First-principles data

Calculations on Sc3SiSe2 [C2/c] with DFT (r2SCAN) yield a calculated band gap of 0.0 eV.
Calculations on Ti2IrAl5 [C2/m] with r2SCAN+D3(BJ)-ATM yield a formation enthalpy of -0.5 eV atom⁻¹.
Calculations on Al₂YLaO₆ [P-3m1] with MACE-MPA-0 (machine-learned potential) yield a V/N of 13 A^3/atom.
Calculations on Tl₅Br₄I [C2/m] (biaxial ε∥ = -1.5%, (001) plane) with DFT (PBEsol) yield a V/N of 36 A^3/atom.